At the HSE06 level, Cs2TlInS4 (space group I-4) shows a theoretical least direct gap of 2.29 eV and a density of 4.42 g/cm³.

According to r²SCAN+U, Ac2FeAlO6 (space group R32) has a theoretical least direct gap of 2.93 eV.

According to HSE06, Y3GeO7 (space group C222_1) has a theoretical least direct gap of 1.64 eV.

According to HSE06, chromous chloride (space group P2_1/c) has a theoretical least direct gap of 2.39 eV.